{"formula": "vanadium disilicide (VSi2)", "sg": "P6222", "case": "freestanding nanowire (growth direction [2-1-10], diameter 1.17 nm), 39 atoms per repeat, as V13Si26, 300 K, current along the wire", "xc": "RPBE on rescaled r²SCAN geometries", "remark": "not checked against measurements; partly reconstructed from the ideal cut", "ballistic conductance at E − EF = -0.2 eV [G₀]": 4.51, "ballistic conductance at E − EF = -0.1 eV [G₀]": 4.02, "ballistic conductance at E − EF = +0.1 eV [G₀]": 3.39, "ballistic conductance at E − EF = +0.2 eV [G₀]": 3.78}
{"formula": "wurtzite Zn0.67Mg0.33O with Hf on 4.17% of the cation sites and compensating vacancies on 4.17% of the cation sites", "case": "stress-free, one quasi-random Zn28Mg16Hf2O48 cell", "xc": "r²SCAN+rVV10", "average internal structural parameter u": 0.4108}
{"formula": "hydroxylated α-Al2O3(0001), with 15.3 bridging OH per nm²", "case": "reaction O-GaEt2* + H2O → O-GaEt(OH)* + C2H6 (co-reactant's ligand exchange; following O-H* + GaEt3 → O-GaEt2* + C2H6; the grafted Ga is bonded to one O and one OH of the surface), 1.37 nm² cell", "xc": "HSE06-D3(BJ)//r²SCAN+rVV10", "remark": "r2SCAN+rVV10 missed its lab check on barriers", "E_act (adsorbed reactants → TS) [eV]": 1.14, "E(TS) − E(separated reactants) [eV]": 0.55, "reverse barrier from the adsorbed products [eV]": 1.87}
{"formula": "bixbyite diindium trioxide", "case": "sodium substitutional on indium (Na_In), on the In site with 6 O neighbours at a mean 2.19 Å, net spin 1 μB at charge +1 and 0 μB at charge 0", "xc": "HISS", "remark": "the same atoms are lower as another defect; such values missed their lab check", "PL band width W(0 K) for electron capture by the +1 state [eV]": 0.52}
{"formula": "zincblende indium monophosphide", "sg": "F-43m", "case": "vacancy–carbon complex (V_P–C_P), charge +1, spin 1/2, about Cs symmetry, nucleus: P with 4 In at 2.53 to 2.58 Å, 2.53 Å from the atom with the most spin", "xc": "DFT-HSE06", "remark": "this charge is never the stable one; the isotropic part lacks core polarization", "³¹P Fermi contact hyperfine constant [MHz]": 30.3, "³¹P dipolar HFC A_dip (A∥ = A_iso + 2A_dip) [MHz]": 13.3}
{"formula": "pristine (110) surface of rutile SnO2", "case": "ordered monolayer of the phosphonic acid C10H6F17O3P (R-PO(OH)2 → RPO3H* + H*, R = 1H,1H,2H,2H-perfluorodecyl, H* on a surface anion), 2.33 molecules per nm², 1 per cell", "xc": "optB88-vdW on rev-vdW-DF2 geometries", "remark": "not checked against measurements; sensitive to the slab's thickness; protons moved, so the layer isn't quite the equation's product", "average reaction energy per adsorbate (uncoated surface and gas as reference, negative = favourable) [eV]": -4.94}
{"formula": "hafnium(IV) silicate (HfSiO4)", "sg": "I41/amd", "case": "hydrogen–aluminum complex (H_i–Al_Si), charge -1, spin 1/2, about C1 symmetry, nucleus: O with 1 Si at 1.64 Å and 2 Hf at 2.15 to 2.19 Å, 2.1 Å from the atom with the most spin", "xc": "r²SCAN on HSE06 geometries", "remark": "this charge is never the stable one; in a test radical the isotropic part was over 25% off the all-electron value", "isotropic hyperfine parameter a for ¹⁷O [MHz]": -38.2, "anisotropic ¹⁷O hyperfine coupling constant b (A∥ = a + 2b) [MHz]": -9.24}
{"formula": "ordered inverse spinel dizinc stannate", "sg": "P4122", "case": "magnesium substitutional on tin (Mg_Sn), with the pure elements as reservoirs", "xc": "DFT-HSE06", "remark": "not checked against measurements", "formation energy with the Fermi level at midgap [eV]": 1.34, "most stable charge state with the Fermi level at midgap [e]": -2, "E_f(q = +2, EF = E_VBM) [eV]": 0.23, "E_f(q = +1, EF = E_VBM) [eV]": 0.38, "E_f(q = 0, EF = E_VBM) [eV]": 1.46, "E_f(q = -2, EF = E_VBM) [eV]": 4.65}
{"formula": "gas-phase dissociation W(CO)4(NCMe)⁻ → W(CO)3(NCMe)⁻ (rearranged) + CO", "case": "NCMe: acetonitrile", "xc": "ωB97M-V//ωB97X-D3(BJ)", "remark": "not checked against measurements; the ion may have a lower form", "0 K dissociation energy [eV]": 1.12}
{"formula": "amorphous In-Ga-Zn oxide (In:Ga:Zn = 1:3:2)", "case": "O atom (neighbours Ga at 1.85 Å (which has 4 O), Zn at 2.07 Å (5 O), In at 2.09 Å (5 O); 2.43 Å from the defect) at an O vacancy (charge +2; the missing O was bonded to 1 In and 2 Ga; nearest metals Ga at 2.4 Å, In at 2.5 Å, Ga at 2.5 Å, Zn at 2.9 Å and Zn at 3.3 Å)", "xc": "r²SCAN ΔSCF", "remark": "not checked against measurements; a learned potential made the glass; without the cell's charged background, about 0.2 eV higher per unit of positive charge", "O 1s core-level binding energy shift relative to the O average in the defect-free film [eV]": -0.06}
{"formula": "AlN etching by aqueous HF2⁻ plus NH4⁺ (cluster Al(OH)2(H2O)-NHAl(OH)2(H2O), Al-N bond broken)", "case": "3 further explicit waters, etchant at 1 mol/L, its parts already together, a path on which the metal first binds the new group", "xc": "PBE0-D3(BJ)/SMD//B3LYP-D4", "remark": "this method missed its lab check; the change with temperature is unreliable; the metal has fewer neighbors than in many solids, so may react far more easily than its film; the metal may hold too few waters; ωB97M-V's barriers on metals are below measured ones; forms with a further bridge, which can be much lower, were left out", "log₁₀(k_TST/s⁻¹) per bond (80 °C, [preassociated etchant] = 1 M)": 5.1}
{"formula": "Y-doped antipolar orthorhombic Pbca ZrO2 with 12.5% Y on the cation sites and 3.12% charge-compensating O vacancies on the O sites", "case": "clamped to the polar phase's (111) plane at 0% biaxial strain, in its own lowest orientation, one quasi-random Zr28Y4O62 cell", "xc": "HSE06 on r²SCAN+rVV10 geometries", "remark": "not checked against measurements; a more distorted form of the stress-free polar phase is lower", "HOMO offset relative to the polar Pca2_1 film, with levels aligned at the anions [eV]": -0.07, "lowest unoccupied level relative to that of the polar Pca21 film, aligned at the anions [eV]": 0.21}
{"formula": "reaction Mo((CH3)3CN)2(N(CH3)2)2* → Mo((CH3)3CN)(N(CH3)2)2* + (CH3)3CN* on Si-terminated tetragonal MoSi2(112) precovered with 4.8 H per nm²", "case": "1.65 nm² cell", "xc": "harmonic transition-state theory on r²SCAN+rVV10//rev-vdW-DF2", "remark": "the same calculation in rev-vdW-DF2 missed its lab check on clean surfaces' barriers; may be too fast, as any rise to the separated fragments isn't counted", "log10 of the rate constant of the forward reaction in s⁻¹ at 200 °C": -5.7, "log10 of the rate constant of the forward reaction in s⁻¹ at 300 °C": -2.5, "log10 of the rate constant of the forward reaction in s⁻¹ at 400 °C": -0.3, "log₁₀ of the reaction probability per gas-surface collision at 300 °C, without blocking by the layer": 0.0}
{"formula": "amorphous In-Zn oxide (In:Zn = 1:1)", "case": "In atom (bonded to 5 O; 3.98 Å from the defect) at an O vacancy (charge 0; the missing O was bonded to 1 In and 3 Zn; nearest metals In at 1.9 Å, Zn at 2.0 Å, Zn at 2.3 Å, Zn at 2.4 Å and In at 2.9 Å)", "xc": "DFT-r2SCAN", "remark": "not checked against measurements; a learned potential made the glass; it may ionize in a larger cell; with the core hole its sign may differ", "initial-state ΔBE(In 1s) vs. the In mean in the defect-free film [eV]": 0.03, "initial-state In 1s core-level shift (CLS) from the same atom's binding energy in the pristine structure [eV]": -0.11}
{"formula": "V_O defect in amorphous In-Ga-Zn oxide, In/Ga/Zn = 1/3/6", "case": "154-atom sample no. 8", "xc": "HSE06 + transition-state theory with r²SCAN prefactors", "remark": "a learned potential made the glass; not checked against measurements", "log D0 (base 10, D0 in cm²/s) from the Arrhenius relation D = D0 exp(-Ea/kT), q = +2, 100 to 400 °C": -1.2}
{"formula": "aqueous cleavage of the Si-H bond in Si(SiH3)2(OH)-H (Si cluster model) by HF with H3O⁺", "case": "3 further explicit waters, etchant at 1 mol/L, its parts already together, associative path", "xc": "ωB97M-V/SMD//B3LYP-D4", "remark": "this method missed its lab check; the change with temperature is unreliable", "ΔG‡ at 80 °C (maximum rise in G from the reactants or any prior minimum) [kJ/mol]": 76.2, "log₁₀(k_TST/s⁻¹) per bond (80 °C, [preassociated etchant] = 1 M)": 1.6}
{"formula": "lutetium monosilicide (LuSi)", "sg": "Cmcm", "case": "lutetium self-interstitial (Lu_i)", "xc": "RPBE + transition-state theory with r²SCAN vibrations", "remark": "the same calculation in r2SCAN missed its lab check on diffusion in compounds; its lowest form is Lu on Si's site plus Si interstitial", "log10 of the defect diffusion coefficient along the b axis in cm²/s at 300 °C": -17.6}
{"formula": "carbon (C)", "sg": "Fd-3m", "case": "aluminum–vacancy pair (V_C–Al_C), net spin 0 μB at charge +1 and 1 μB at charge 0", "xc": "HISS", "remark": "this method missed its lab check", "donor level (+1/0) above Ev [eV]": 0.87, "donor level (+1/0) below Ec [eV]": 5.15}
{"formula": "cubic cadmium(II) telluride", "case": "hydrogen–hydrogen complex (H_i–H_i), charge 0, D2d symmetry, local vibrational mode: the 3rd highest of 5, mainly a rattling of the whole H2 molecule", "xc": "DFT-r2SCAN", "change in harmonic vibrational wavenumber upon substituting deuterium for both hydrogen atoms in the defect [cm⁻¹]": -126.9, "H/D wavenumber ratio in the harmonic approximation on deuteration of both of the defect's hydrogen atoms": 1.407}
{"formula": "wurtzite gallium mononitride", "sg": "P63mc", "case": "lithium–arsenic complex (Li_Ga–As_N), charge -1, spin 1/2, about C3v symmetry, nucleus: Ga with 3 N at 1.93 to 1.95 Å and 1 As at 2.30 Å, 2.3 Å from the atom with the most spin, mean of 3 alike", "xc": "DD-PBE0 on HSE06 geometries", "⁶⁹Ga quadrupole coupling constant [MHz]": -7.77, "spin density integrated over the atom's Voronoi cell [electrons]": 0.026}
{"formula": "pristine (-111) facet of m-HfO2", "case": "F atom (bonded to 2 Hf of the surface) of the adsorbed product of the step WF6 → WF5* + F*, coverage 0.76 per nm²", "xc": "r²SCAN ΔSCF on r²SCAN+rVV10 geometries", "remark": "not checked against measurements; the product may have lower forms", "F 1s core-level shift (CLS) from the line of F bound to W in gas-phase WF6 [eV]": -4.00, "initial-state component of the F 1s binding energy shift with respect to F bound to W in gaseous WF6 [eV]": -2.65, "final-state term of ΔBE(F 1s) vs. gas-phase WF6 (reference F bonded to W) [eV]": -1.35}
{"formula": "amorphous Ga-Zn oxide (Ga:Zn = 1:1)", "case": "O atom (of a hydroxyl; neighbours Zn at 1.94 Å (which has 4 O), Zn at 2.08 Å (4 O), Zn at 2.20 Å (4 O); H at 0.968 Å; 0.97 Å from the defect) at interstitial H (charge +1; as a hydroxyl; nearest metals Zn at 2.3 Å, Zn at 2.4 Å, Zn at 2.4 Å, Zn at 2.6 Å and Ga at 3.6 Å)", "xc": "DFT-r2SCAN", "remark": "such values missed their lab check; a learned potential made the glass", "oxygen-17 quadrupolar coupling C_Q [MHz]": -5.97, "EFG asymmetry parameter η": 0.55}
{"formula": "Mo(CH3C(O)CC(CH3)O)(acac) adsorbed on Mo(110) precovered with 11.4 O per nm²", "case": "1.75 nm² cell, acac: acetylacetonate", "xc": "RPBE//rev-vdW-DF2", "remark": "the same calculation in rev-vdW-DF2 missed its lab check on clean surfaces; the layer rearranges into a higher form than its reference, and a lower one may exist; an adsorbed state may be short-lived; the layer has a lower arrangement that the search missed", "ΔEf [Mo(s), CH4(g), H2O(g), H2(g) reference] [eV]": 14.66, "change in E_ads with respect to the pristine surface (positive = less strongly bound) [eV]": 3.84}
{"formula": "diamond cubic elemental silicon", "case": "tellurium–tellurium complex (Te_Si–Te_Si), charge +1, spin 1/2, about C3v symmetry", "xc": "DD-PBE0 on HSE06 geometries", "remark": "probably depends on the cell's size", "total spin-up minus spin-down population of the Si atoms [electrons]": 0.95, "total spin-up minus spin-down population of the Te atoms [electrons]": 0.04}